Computed values

Zr6CuBi2 (P-62m), geometry optimized at the r²SCAN level
functional: PBEsol + Boltzmann transport with a constant mean free path
remark: the same calculation in r2SCAN missed its lab check; so anisotropic that a polycrystal's value can lie far from the mean
single-band carrier concentration at 295 K from the absolute value of the mean RH: 0.748 ×10²² cm⁻³
carrier Hall mobility normalised to a mean free path of 1 nm at 295 K: 4.40 cm2/V·s